First-principles data

Within PET-MAD-S 1.6 (machine-learned potential), MgIrZn2 [I-4m2] is found to have an elastic stiffness coefficient c44 of 78.37 GPa, a Poisson's ratio ν_H in the Hill approximation of 0.297, a speed of sound (longitudinal, polycrystalline) of 4.484 km s⁻¹, a speed of sound (shear waves, polycrystal) of 2.409 km s⁻¹ and a Θ_D (elastic) of 329.5 K. Within EAM (force field), TaFePt2 [I4/mmm] is found to have an elastic stiffness coefficient c44 of 85.49 GPa, a Poisson's ratio ν_H in the Hill approximation of 0.386, a speed of sound (longitudinal, polycrystalline) of 4.101 km s⁻¹, a speed of sound (shear waves, polycrystal) of 1.767 km s⁻¹ and a Θ_D (elastic) of 243.8 K. Within PET-MAD-S 1.6 (machine-learned potential), ZrAg5 [P4/mmm] is found to have an elastic stiffness coefficient c44 of 55.32 GPa, a Poisson's ratio ν_H in the Hill approximation of 0.350, a speed of sound (longitudinal, polycrystalline) of 3.700 km s⁻¹, a speed of sound (shear waves, polycrystal) of 1.778 km s⁻¹ and a Θ_D (elastic) of 225.8 K. Within MACE-MPA-0 (machine-learned potential), CrGeO4 [I41md] is found to have an elastic stiffness coefficient c44 of 92.94 GPa, a Poisson's ratio ν_H in the Hill approximation of 0.272, a speed of sound (longitudinal, polycrystalline) of 7.820 km s⁻¹, a speed of sound (shear waves, polycrystal) of 4.373 km s⁻¹ and a Θ_D (elastic) of 674.5 K. Within PET-OMat-S (machine-learned potential), WPt5Cu4 [P4/mmm] is found to have an elastic stiffness coefficient c44 of 95.67 GPa, a Poisson's ratio ν_H in the Hill approximation of 0.341, a speed of sound (longitudinal, polycrystalline) of 4.182 km s⁻¹, a speed of sound (shear waves, polycrystal) of 2.054 km s⁻¹ and a Θ_D (elastic) of 283.7 K. Within PET-MAD-S 1.6 (machine-learned potential), NbRuGe [P-6m2] is found to have an elastic stiffness coefficient c44 of 45.37 GPa, a Poisson's ratio ν_H in the Hill approximation of 0.352, a speed of sound (longitudinal, polycrystalline) of 5.342 km s⁻¹, a speed of sound (shear waves, polycrystal) of 2.552 km s⁻¹ and a Θ_D (elastic) of 343.1 K. LaPt4CuGa2 [R-3m] was studied in MACE-MPA-0 (machine-learned potential), where its elastic stiffness coefficient c44 equals 34.13 GPa and its Poisson's ratio ν_H in the Hill approximation equals 0.385. Within PBEsol, Sc2Te3 [R-3c] is found to have an elastic stiffness coefficient c44 of 32.77 GPa, a Poisson's ratio ν_H in the Hill approximation of 0.296, a speed of sound (longitudinal, polycrystalline) of 3.970 km s⁻¹, a speed of sound (shear waves, polycrystal) of 2.138 km s⁻¹ and a Θ_D (elastic) of 230.8 K. Within r²SCAN, hexagonal perovskite BaNiO3 is found to have an elastic stiffness coefficient c44 of 6.18 GPa and a Poisson's ratio ν_H in the Hill approximation of 0.365. Within PET-OMat-S (machine-learned potential), Co12NiPd3 [P-6m2] is found to have an elastic stiffness coefficient c44 of 69.63 GPa, a frequency of the highest optical mode at Γ in the computed cell of 324.0 1/cm, an alloy formation enthalpy from the P-6m2 parent compounds Co3Ni and Co3Pd of 0.917 meV atom⁻¹, a Poisson's ratio ν_H in the Hill approximation of 0.294, a speed of sound (longitudinal, polycrystalline) of 5.509 km s⁻¹ and a speed of sound (shear waves, polycrystal) of 2.975 km s⁻¹. Li2AgAsS4 [I-42m] was studied in PET-MAD-S 1.6 (machine-learned potential), where its elastic stiffness coefficient c44 equals 19.46 GPa, its Poisson's ratio ν_H in the Hill approximation equals 0.336, its speed of sound (longitudinal, polycrystalline) equals 4.262 km s⁻¹, its speed of sound (shear waves, polycrystal) equals 2.118 km s⁻¹ and its Θ_D (elastic) equals 257.2 K. Within HSE06, LiAgAlGaS4 [I-4] is found to have an elastic stiffness coefficient c44 of 33.74 GPa, an alloy formation enthalpy from the I-4 parent compounds LiAgAl2S4 and LiAgGa2S4 of 2.067 meV atom⁻¹, a Poisson's ratio ν_H in the Hill approximation of 0.313, a speed of sound (longitudinal, polycrystalline) of 5.072 km s⁻¹, a speed of sound (shear waves, polycrystal) of 2.648 km s⁻¹ and a Θ_D (elastic) of 320.9 K.